Computed values

With RPBE//r2SCAN+rVV10, we obtain for the ligand transfer F* + AlCl(CH3)2 → CH3* + AlFCl(CH3), which hands CH3 to a top Ca atom (originally bonded to 7 F) on (111) CaF2 (1.52 nm² supercell) (remark: r2SCAN+rVV10 missed its lab check on barriers; a lower path may exist; no saddle was found; the barrier may be largely the molecule's release from another site) an intrinsic activation energy (relative to the adsorbed reactant) of 1.92 eV. With DFT (r2SCAN), we obtain for the Si_In–Mg_In pair in zinc-blende indium monophosphide (lowest-energy configuration for each charge state) a lowest eigenvalue of the elastic dipole tensor in charge state 0 (positive for lattice expansion) of -8.9 eV, an intermediate eigenvalue of the elastic dipole tensor in charge state 0 (positive for lattice expansion) of -8.6 eV and a highest principal component of the elastic dipole tensor, P_max (charge state 0, positive for expansion of the host) of -8.0 eV. With LC-ωPBE-D3(BJ)/SMD//B3LYP-D4, we obtain for the aqueous cleavage of the Si-P bond of SiF3-PH2 (a cluster model of phosphorus-doped silicon) by F⁻ (explicit solvation by 3 further H2O, 1 mol dm⁻³ etchant, by an associative mechanism) (remark: this method missed its lab check) a G_rel of the reactant complex (RC) at 25 °C, with the infinitely separated reactants set to zero of 38.1 kJ mol⁻¹, a ΔG for forming the first intermediate, an adduct, from the separate reactants at 25 °C of -20.8 kJ mol⁻¹, a relative free energy of TS2 at 25 °C (Si-O bond formation, separated reactants taken as zero) of 0.1 kJ mol⁻¹, a second-intermediate free energy referenced to the free reactants (adduct, 25 °C) of -8.3 kJ mol⁻¹, a ΔG of TS3 vs. separated reactants (Si-P bond breaking, 3 H transfers, 25 °C) of 31.3 kJ mol⁻¹ and a ΔGPC relative to isolated reactants (T = 25 °C) of -98.1 kJ mol⁻¹. With DFT (r2SCAN), we obtain for the point defect Au_Al in cubic platinum dialuminide (Fm-3m, No. 225) (rich limits from the elemental reference phases or the onset of spontaneous vacancy formation, neglecting secondary compound phases) (remark: not checked against measurements) a solution energy of Au under Pt-rich conditions, relative to bulk Au of 0.00 eV and a solution energy of Au under Al-rich conditions, relative to bulk Au of 1.45 eV. Calculations on CH3-precovered (8.6 nm⁻²), Al-terminated Al3Ti(110) with adsorbed AlH(CH3)2 (supercell area of 1.4 nm²) with optB88-vdW//rev-vdW-DF2 (remark: the same calculation in rev-vdW-DF2 missed its lab check on clean surfaces; an adsorbed state may be short-lived; the layer has a lower arrangement that the search missed; the layer is metastable) yield an E_ads (negative if bound) of -0.62 eV. Calculations on the W_Hf–Ga_Hf pair in hafnium zirconate (Pc, No. 7) (polar orthorhombic phase, Hf and Zr in alternate (001) planes, charge -1, spin 1, about C1 symmetry, nucleus: Hf with 7 O at 2.04 to 2.26 Å, 3.53 Å from the atom with the most spin) with r2SCAN on HSE06 geometries (remark: hardly checked against measurements for such a metal; the isotropic part lacks core polarization) yield a ¹⁷⁷Hf isotropic hyperfine parameter a_iso of 4.14 MHz and a dipolar ¹⁷⁷Hf hyperfine coupling constant T (A∥ = a_iso + 2T) of 0.25 MHz. With r2SCAN+rVV10, we obtain for a wurtzite Ga0.67Sc0.33N(0001) thin-film capacitor with its top and bottom Ta(110) electrodes shorted together (8 cation planes thick, ordered alloy with zigzag chains of the rarer cation, bcc Ta strained to fit the film, single domain, at the interface that the polarization points toward) (remark: not checked against measurements; the electrode is strained by up to 6.4%; an interface reacted; the film reconstructed here) a Sc(film)–Ta(electrode) contacts per unit interface area of 14.1 per nm², a min. contact length (film Sc to electrode Ta) of 2.92 Å and an avg. contact length, film Sc to electrode Ta of 3.27 Å. Calculations on cubic gallium(III) antimonide (F-43m, No. 216) (under uniaxial strain perpendicular to (111), in-plane lattice parameters fixed) with DFT-PBEsol yield a σ_true at 16.5% tensile strain of 9.55 GPa, a σ_true at 18% tensile strain of 9.51 GPa, a σ_true at 18.8% tensile strain of 9.27 GPa, a σ_true at 19.5% tensile strain of 9.06 GPa and a σ_true at 21% tensile strain of 8.48 GPa. Calculations on the O_i–Sb_Si pair in zinc-blende SiGe (F-43m, No. 216) (ordered phase of the alloy, net charge -1, Cs point symmetry) with HSE06 at r2SCAN's lattice yield an O–Si separation averaged over 2 neighbours of the defect's oxygen atom (64-site supercell, single-k-point sampling) of 1.743 Å. With r2SCAN+rVV10//rev-vdW-DF2, we obtain for the bond-breaking step BH3* → BH2* + H* on boron-precovered rhodium (211), 10.3 B nm⁻² (supercell area of 1.07 nm²) (remark: not checked against measurements; the slab's lower magnetic state isn't used) a reaction energy with each species adsorbed separately of -0.40 eV. With PBEsol on HSE06 geometries, we obtain for N on O's site next to Y on Ge's site in alpha-quartz GeO2 (P3121) (charge +1, spin 1/2, about C1 symmetry, nucleus: Ge with 3 O at 1.73 to 1.79 Å and 1 N at 1.89 Å, part of the defect, 1.89 Å from the atom with the most spin) (remark: a lower, rearranged state exists; the isotropic part lacks core polarization) an a_iso(⁷³Ge) of 18.3 MHz and a ⁷³Ge axial hyperfine parameter b (defined by A∥ = a + 2b) of 0.43 MHz. With HSE06 on r2SCAN geometries, we obtain for a Ga atom (bonded to 4 O; 2.87 Å from the defect) at interstitial H (charge -1; as H on metal; nearest metals In at 1.7 Å, Ga at 2.4 Å, Ga at 2.9 Å, In at 2.9 Å and In at 3.2 Å) in amorphous InGaZnO_x (In/Ga/Zn molar ratio 3/1/1) (remark: such values missed their lab check; a learned potential made the glass; usually not the lowest form at this charge) a ⁷¹Ga quadrupolar coupling constant C_Q of -12.5 MHz. Calculations on CF4 on a fluorinated bixbyite Y2O3(111) slab with 3.1 F in bridging sites per nm² (intact molecule, surface coverage 0.52 nm^-2) with r2SCAN+rVV10 yield a net atoms-in-molecules (Bader) charge on the adsorbate of -0.02 e and a VL shift upon adsorption of -0.15 eV. With r2SCAN on HSE06 geometries, we obtain for Zn on Ti's site in tetragonal SrTiO3 (I4/mcm) (charge -1, spin 1/2, about C1 symmetry, nucleus: O with 1 Ti at 1.82 Å, 1 Zn at 2.05 Å and 4 Sr at 2.68 to 2.84 Å, 2.93 Å from the atom with the most spin, mean of 2 alike) (remark: this charge is never the stable one; some of the distortion may be the host's own; in a test radical the isotropic part was over 25% off the all-electron value) a ¹⁷O A_iso of -4.29 MHz and an anisotropic ¹⁷O hyperfine coupling constant b (A∥ = a + 2b) of -2.62 MHz. With PBEsol at r2SCAN's lattice, we obtain for the H_i–F_O pair in tetragonal tin(II) oxide (charge +2, C1 symmetry, local vibrational mode: the 2nd highest of 3, a bend or wag of H across its bond to O) a harmonic wavenumber for a supercell of 72 lattice sites with single-k-point sampling of 967 cm⁻¹. With harmonic transition-state theory on RPBE//rev-vdW-DF2, we obtain for the elementary step CH3CNC(CH2)CH2* → CH2C(CH2)NCCH2* + H* at the Co/Si-terminated (110) surface of CoSi2 (remark: the surface itself rearranges) a base-10 logarithm of the forward reaction rate constant in s⁻¹ at 200 °C of 4.9, a base-10 logarithm of the forward reaction rate constant in s⁻¹ at 300 °C of 6.3 and a base-10 logarithm of the forward reaction rate constant in s⁻¹ at 400 °C of 7.2. With HSE06 on r2SCAN geometries, we obtain for V_C in the Si core of the 90° basal-plane Shockley partial dislocation in hexagonal carborundum (P63mc, No. 186) (4H polytype, Burgers vector 1/3⟨1-100⟩, line along ⟨11-20⟩, glide plane (0001), core structure: glide set, with the single-period reconstruction, one defect per 12.3 Å of line) (remark: not checked against measurements) a bulk defect level (+1/0) above Ev of 1.73 eV, a bulk defect level (0/-1) above Ev of 2.73 eV and a bulk defect level (-1/-2) above Ev of 2.74 eV. Calculations on an O atom (bonded to 1 In and 1 Ga; 3.58 Å from the defect) at an O vacancy with one H 2.9 Å away (charge -1; as H on metal; the missing O was bonded to 4 Ga; the metals nearest to the vacant site are Ga at 1.4 Å, Ga at 1.5 Å, Ga at 2.4 Å, Ga at 3.5 Å and Ga at 3.8 Å) in amorphous indium-gallium oxide (1:5 In:Ga) with HSE06 on r2SCAN geometries (remark: such values missed their lab check; a learned potential made the glass; metals trap two of the electrons, and in HSE06 such forms are almost never as stable as charge +1) yield a ¹⁷O C_Q of 5.28 MHz. With r2SCAN-D4/SMD//B3LYP-D4, we obtain for Si–N bond rupture upon H3PO4 attack on the silicon nitride model compound SiF3-N(SiH3)2 in aqueous media (etchant at 1 mol/L, no additional explicit waters, associative path) (remark: this method missed its lab check; ωB97M-V's Si-N barriers are far below those from measured etch rates) an activation free energy at 25 °C (largest rise from the reactants or any earlier minimum) of 34.3 kJ mol⁻¹ and a log10 of the per-bond transition state theory rate in s⁻¹ at 25 °C in 1 M etchant of 6.8. With PBEsol on HSE06 geometries, we obtain for Au on Ga's site in InGaZnO4 (P2/m) (Ga and Zn ordered in rows, charge -1, spin 1/2, about Cs symmetry, nucleus: Ga with 5 O at 1.91 to 1.97 Å, 3.12 Å from the atom with the most spin) (remark: the isotropic part lacks core polarization) an isotropic hf interaction constant a of ⁶⁹Ga of -23.1 MHz and an axial hyperfine coupling constant b of ⁶⁹Ga (with A∥ = a + 2b) of 0.80 MHz. With rev-vdW-DF2, we obtain for Cu(hfac)(cod) adsorbed on Al-terminated θ-CuAl2(001) precovered with 1.6 hfac per nm² (1.83 nm² cell, cod: 1,5-cyclooctadiene, hfac: hexafluoroacetylacetonate) (remark: the surface itself rearranges; the layer rearranges into a higher form than its reference, and a lower one may exist; an adsorbed state may be short-lived; it may split as it lands) a net QTAIM charge on the adsorbate of -2.35 e, a Δφ on adsorption of -0.50 eV and a highest harmonic vibrational frequency of the adsorbate of 3108 cm⁻¹. With r2SCAN with a full core hole, we obtain for an O atom (neighbours Zn at 2.00 Å (which has 4 O), In at 2.18 Å (6 O), In at 2.22 Å (6 O), In at 2.25 Å (5 O)) in amorphous In-Ga-Zn oxide (In:Ga:Zn = 5:1:3) (defect-free, quenched sample 5, 1 eV broadening, energy scale calibrated to ZnO's measured peak) (remark: not checked against measurements; a learned potential made the glass) a X-ray absorption cross-section σ at O K-edge peak 1 of 2 of 0.82 Mb and an O K-edge XANES peak height (absolute cross section, 2nd of 2 peaks) of 0.98 Mb. Calculations on the elementary step CH3CH2CH2* → CH3CHCH2* + H* at the Hf/N-terminated (100) surface of HfN with optB88-vdW//rev-vdW-DF2 (remark: not checked against measurements) yield a reaction energy with each species adsorbed separately of 0.21 eV. Calculations on the H_i–As_B pair in cubic boron monoarsenide (charge state +1, C_3v symmetry) with PBEsol at r2SCAN's lattice (remark: the cell may be too small) yield a d(H–As) at the defect (64-atom host supercell, 1 k-point) of 1.570 Å.